formula; system; functional; remark; result
amorphous In-Zn-O with In:Zn = 1:2; "O atom (bonded to 1 In and 3 Zn; 3.31 Å from the defect) at interstitial H (charge -1; as a hydroxyl; nearest metals Zn at 2.3 Å, Zn at 2.5 Å, In at 2.6 Å, In at 2.6 Å and In at 2.8 Å)"; r2SCAN meta-GGA; "such values missed their lab check; a learned potential made the glass; it may ionize in a larger cell; metals trap two of the electrons, and in HSE06 such forms are almost never as stable as charge +1; includes a lasting rearrangement of the glass"; "NQCC C_Q for ¹⁷O 1.59 MHz; η (EFG) 0.79"
In-Ga-Zn oxide (amorphous, 10:1:1 metal atomic ratio); "O atom (bonded to 4 In; 3.87 Å from the defect) at an O vacancy holding one H (charge -1; as H on metal; the missing O was bonded to 4 In; nearest metals In at 2.0 Å, In at 2.5 Å, In at 2.5 Å, Ga at 2.7 Å and In at 3.2 Å)"; HSE06 on r2SCAN geometries; "such values missed their lab check; a learned potential made the glass; it may ionize in a larger cell; metals trap two of the electrons, and in HSE06 such forms are almost never as stable as charge +1; includes a lasting rearrangement of the glass"; NQCC C_Q for ¹⁷O -4.07 MHz
In-Ga-Zn oxide (amorphous, 5:1:6 metal atomic ratio); O atom (bonded to 2 In and 1 Zn at 1.99 to 2.09 Å), pristine, quenched model 6; r2SCAN with semicore states; "such values missed their lab check; a learned potential made the glass"; NQCC C_Q for ¹⁷O 4.05 MHz
amorphous In₂O₃ (a-In₂O₃); "O atom (bonded to 4 In; 3.78 Å from the defect) at two interstitial H from a split H2 (charge 0; as one H on metal and a hydroxyl; the metals nearest to either H are In at 1.7 Å, In at 2.7 Å, In at 2.8 Å, In at 2.9 Å and In at 3.2 Å)"; HSE06 on r2SCAN geometries; "such values missed their lab check; a learned potential made the glass; includes a lasting rearrangement of the glass"; NQCC C_Q for ¹⁷O 1.26 MHz
In-Ga-Zn oxide (amorphous, 2:1:2 metal atomic ratio); "O atom (bonded to 2 In and 2 Zn; 3.34 Å from the defect) at interstitial H (charge +1; as a hydroxyl; nearest metals Zn at 2.4 Å, In at 2.7 Å, In at 2.7 Å, In at 2.8 Å and Zn at 2.9 Å)"; HSE06 on r2SCAN geometries; "such values missed their lab check; a learned potential made the glass"; NQCC C_Q for ¹⁷O 2.38 MHz
amorphous In-Ga-Zn oxide (In:Ga:Zn = 5:1:3); "O atom (bonded to 4 In; 2.78 Å from the defect) (the higher in coupling of 2 such) at an O vacancy (charge 0; the missing O was bonded to 4 In; nearest metals In at 1.8 Å, In at 1.9 Å, In at 1.9 Å, In at 3.6 Å and In at 3.7 Å)"; LAK on r2SCAN geometries; "such values missed their lab check; a learned potential made the glass"; NQCC C_Q for ¹⁷O 2.16 MHz
amorphous Ga-Zn oxide (Ga:Zn = 1:1); "O atom (bonded to 3 Ga; 3.52 Å from the defect) at interstitial H (charge -1; as a hydroxyl; nearest metals Zn at 2.6 Å, Ga at 2.6 Å, Zn at 2.7 Å, Zn at 2.8 Å and Ga at 2.9 Å)"; r2SCAN meta-GGA; "such values missed their lab check; a learned potential made the glass; metals trap two of the electrons"; "NQCC C_Q for ¹⁷O 4.79 MHz; η (EFG) 0.48"
amorphous In-Ga-O with In:Ga = 3:1; "O atom (bonded to 4 In; 2.45 Å from the defect) at interstitial H (charge +1; as a hydroxyl; nearest metals Ga at 2.2 Å, In at 2.6 Å, In at 2.6 Å, In at 2.7 Å and In at 2.7 Å)"; r2SCAN meta-GGA; "such values missed their lab check; a learned potential made the glass; the sign means little, as η is near 1"; "NQCC C_Q for ¹⁷O -2.19 MHz; η (EFG) 0.96"
In-Ga-Zn oxide (amorphous, 3:1:1 metal atomic ratio); O atom (bonded to 3 In and 1 Zn at 2.03 to 2.30 Å), pristine, quenched model 7; LAK on r2SCAN geometries; "such values missed their lab check; a learned potential made the glass"; NQCC C_Q for ¹⁷O 3.36 MHz
In-Ga-Zn oxide (amorphous, 3:2:1 metal atomic ratio); O atom (bonded to 3 In and 1 Ga at 1.96 to 2.25 Å), pristine, quenched model 4; r2SCAN with semicore states; "such values missed their lab check; a learned potential made the glass"; NQCC C_Q for ¹⁷O 4.04 MHz
amorphous Ga-Zn-O with Ga:Zn = 2:1; "O atom (bonded to 3 Ga and 1 Zn; 3.09 Å from the defect) at interstitial H (charge -1; as a hydroxyl; nearest metals Ga at 2.4 Å, Ga at 2.6 Å, Ga at 2.8 Å, Ga at 2.9 Å and Ga at 3.1 Å)"; HSE06 on r2SCAN geometries; "such values missed their lab check; a learned potential made the glass; metals trap two of the electrons"; NQCC C_Q for ¹⁷O 3.93 MHz
amorphous Ga-Zn-O with Ga:Zn = 5:1; "O atom (bonded to 2 Ga and 1 Zn; 3.30 Å from the defect) at an O vacancy (charge +2; the missing O was bonded to 3 Ga; nearest metals Ga at 2.0 Å, Ga at 2.2 Å, Ga at 2.2 Å, Ga at 3.1 Å and Ga at 3.6 Å)"; HSE06 on r2SCAN geometries; "such values missed their lab check; a learned potential made the glass"; NQCC C_Q for ¹⁷O 6.21 MHz
amorphous In-Ga-Zn oxide (In:Ga:Zn = 1:4:1); "O atom (bonded to 1 In and 2 Ga; 1.91 Å from the defect) at interstitial H (charge -1; as a hydroxyl; nearest metals Ga at 2.5 Å, Ga at 2.6 Å, In at 2.8 Å, Ga at 2.8 Å and Ga at 3.6 Å)"; LAK on r2SCAN geometries; "such values missed their lab check; a learned potential made the glass; metals trap two of the electrons, and in HSE06 such forms are almost never as stable as charge +1; the sign means little, as η is near 1"; NQCC C_Q for ¹⁷O -3.83 MHz
In-Ga-Zn oxide (amorphous, 2:1:3 metal atomic ratio); "O atom (bonded to 1 In and 3 Zn; 3.21 Å from the defect) at an O vacancy holding one H (charge +1; as H on metal; the missing O was bonded to 2 In and 2 Zn; nearest metals Zn at 2.0 Å, In at 2.1 Å, In at 2.4 Å, Zn at 2.5 Å and Zn at 3.5 Å)"; r2SCAN meta-GGA; "such values missed their lab check; a learned potential made the glass"; "NQCC C_Q for ¹⁷O 1.86 MHz; η (EFG) 0.76"
In-Ga-Zn oxide (amorphous, 2:3:1 metal atomic ratio); O atom (bonded to 2 In and 1 Ga at 1.88 to 2.04 Å), pristine, quenched model 5; LAK on r2SCAN geometries; "such values missed their lab check; a learned potential made the glass"; NQCC C_Q for ¹⁷O 4.87 MHz
amorphous Ga-Zn-O with Ga:Zn = 1:2; "O atom (bonded to 1 Ga and 2 Zn; 1.84 Å from the defect) at interstitial H (charge +1; as a hydroxyl; nearest metals Zn at 2.4 Å, Zn at 2.4 Å, Zn at 2.4 Å, Ga at 2.6 Å and Zn at 2.8 Å)"; HSE06 on r2SCAN geometries; "such values missed their lab check; a learned potential made the glass; includes a lasting rearrangement of the glass; the sign means little, as η is near 1"; NQCC C_Q for ¹⁷O 2.33 MHz
amorphous In-Zn-O with In:Zn = 1:1; "O atom (bonded to 1 In and 2 Zn; 2.76 Å from the defect) at interstitial H (charge -1; as H on metal; nearest metals In at 1.8 Å, In at 2.7 Å, Zn at 2.9 Å, In at 2.9 Å and Zn at 3.5 Å)"; r2SCAN meta-GGA; "such values missed their lab check; a learned potential made the glass; the structure isn't a minimum in HSE06; usually not the lowest form at this charge"; "NQCC C_Q for ¹⁷O 3.82 MHz; η (EFG) 0.76"
amorphous In-Ga-O with In:Ga = 1:1; "O atom (bonded to 3 Ga; 2.91 Å from the defect) at interstitial H (charge -1; as a hydroxyl; nearest metals Ga at 2.3 Å, Ga at 2.6 Å, In at 2.6 Å, Ga at 2.7 Å and In at 2.7 Å)"; r2SCAN meta-GGA; "such values missed their lab check; a learned potential made the glass; metals trap two of the electrons, and in HSE06 such forms are almost never as stable as charge +1; includes a lasting rearrangement of the glass"; "NQCC C_Q for ¹⁷O 5.53 MHz; η (EFG) 0.23"
In-Ga-Zn oxide (amorphous, 4:1:1 metal atomic ratio); O atom (bonded to 1 In, 1 Ga and 1 Zn at 1.85 to 2.13 Å), pristine, quenched model 6; r2SCAN with semicore states; "such values missed their lab check; a learned potential made the glass"; NQCC C_Q for ¹⁷O 4.23 MHz
amorphous In-Zn-O with In:Zn = 5:1; O atom (bonded to 2 In and 1 Zn at 1.93 to 2.16 Å), pristine, quenched model 5; LAK on r2SCAN geometries; "such values missed their lab check; a learned potential made the glass"; NQCC C_Q for ¹⁷O -3.76 MHz
In-Ga-Zn oxide (amorphous, 3:1:2 metal atomic ratio); "O atom (bonded to 2 In and 2 Zn; 3.68 Å from the defect) at interstitial H (charge -1; as a hydroxyl; nearest metals Ga at 2.3 Å, Zn at 2.5 Å, In at 2.6 Å, In at 2.8 Å and Zn at 2.8 Å)"; r2SCAN meta-GGA; "such values missed their lab check; a learned potential made the glass; it may ionize in a larger cell; metals trap two of the electrons, and in HSE06 such forms are almost never as stable as charge +1"; "NQCC C_Q for ¹⁷O 2.13 MHz; η (EFG) 0.46"
low-density a-InGaZnO₄ model with ρ = 5.24 g·cm⁻³; "O atom (bonded to 1 In, 1 Ga and 1 Zn; to 1 In, 1 Ga and 2 Zn without the defect; 2.93 Å from the defect) at an O vacancy with one H 2.8 Å away (charge -1; as H on metal; the missing O was bonded to 2 Ga and 2 Zn; the metals nearest to the vacant site are Ga at 1.5 Å, Ga at 1.6 Å, Zn at 2.5 Å, Zn at 2.8 Å and Ga at 3.6 Å)"; LAK on r2SCAN geometries; "such values missed their lab check; a learned potential made the glass; metals trap two of the electrons, and in HSE06 such forms are almost never as stable as charge +1"; NQCC C_Q for ¹⁷O 4.03 MHz
In-Ga-Zn oxide (amorphous, 1:1:4 metal atomic ratio); O atom (bonded to 1 In, 1 Ga and 1 Zn at 1.81 to 2.13 Å), pristine, quenched model 5; r2SCAN with semicore states; "such values missed their lab check; a learned potential made the glass"; NQCC C_Q for ¹⁷O 4.79 MHz
amorphous In-Ga oxide (In:Ga = 1:2); O atom (bonded to 3 Ga at 1.79 to 2.08 Å), defect-free, quenched sample 4; r2SCAN with semicore states; "such values missed their lab check; a learned potential made the glass"; NQCC C_Q for ¹⁷O 4.68 MHz